r2SCAN+rVV10 gives LiBiSnTe3(105) surface (space group Imm2, orthorhombic) a surface energy of 0.4 J/m2.
Boltzmann equation in the hybrid HSE06 gives Y2Cu2Se (space group R-3m) (remark: without scattering by electrons; metallic, and in good metals electrons carry most of the heat; the lattice part leaves out scattering by electrons, so may be too high) a ratio of maximum to minimum directional lattice thermal conductivity at room temperature from the Boltzmann transport equation with HSE06 of 1.70, a phonon thermal conductivity κ_ph in the direction where it is lowest, from the Boltzmann equation with HSE06 at room temperature of 1.86 W/mK and a HSE06 lattice thermal conductivity κ_lat at room temperature, averaged over x, y and z of 2.73 W/mK.
r2SCAN gives K2Mg2Be3F12 (space group P213) a formation energy per atom of -3.6 eV per atom.
r2SCAN+U gives 9R-BaMnO3(01-12) surface (space group R-3m, rhombohedral) a surface energy of 1.1 J/m2.
r2SCAN predicts that SrAuIn3(213) surface (space group I4mm, tetragonal) has a surface energy of 0.7 J/m2.
r2SCAN's bands fitted to HSE06's (with spin-orbit coupling) predicts that Pb2Te3 (space group C2/c, monoclinic) has a band-gap energy of the bands employed, from HSE06 with spin-orbit coupling (SOC) of 0.42 eV.
r2SCAN gives CuCo4InS8 (space group F-43m) a mass density of 4.91 g/cm³, an E_compound − E_competing phases of 18 meV/atom and a cohesive energy per atom of 4.04 eV per atom.
r2SCAN+U gives usovite-type Ba2CaCuV2F14 a volume per atom of 14 Å^3/atom.
G0W0 from r2SCAN gives HfSn2 (space group P6_222, hexagonal) a hot-electron lifetime at 2 eV (G0W0) of 13.07 fs, a G0W0 electron inelastic mean free path at 2 eV of 5.6 nm, a G0W0 electron inelastic mean free path at 5 eV of 0.9 nm, a G0W0 hole lifetime at 2 eV of 7.1 fs and a G0W0 hole inelastic mean free path at 2 eV of 3.8 nm.
r2SCAN predicts that MgSn2Bi2(010) surface (space group Cmc2_1, orthorhombic) has a surface energy of 0.2 J/m2.
r2SCAN predicts that Y2FeC2 (space group C2/m) has a magnetic moment per atom of 0.0 Bohr magnetons per atom.
r2SCAN gives Hf4TiC5 (space group I4/m, tetragonal) a bulk modulus of 246 GPa.
PBEsol gives CaGaGe (space group P6_3/mmc, hexagonal) a formation energy per atom of -0.6 eV per atom.
G0W0 from r2SCAN gives KNaO (space group P4/nmm, tetragonal) a calculated difference between the direct and fundamental G0W0 band gaps without excitonic effects of 0.11 eV.
r2SCAN predicts that SrCa2Zn2 (space group Cmmm, orthorhombic) has a volume per atom of 32 Å^3/atom.
r2SCAN predicts that Ag3SiS4 (space group Pmn2_1, orthorhombic) has a mass density of 4.62 g/cm³, an E_compound − E_competing phases of 31 meV/atom, a cohesive energy per atom of 3.48 eV per atom and an electronic density of states at the Fermi level N(E_F) of 0.68 per eV per atom.